DFT results

| Compound | Space group | System | Method | Result |
|---|---|---|---|---|
| ZrY2P3 | P-3m1 | - | GGA-PBEsol | formation energy -1.61 eV/atom |
| CAl4Cl6O | R3m | under 2 GPa pressure | DD-r2SCANH | theoretical smallest direct gap 4.372 eV |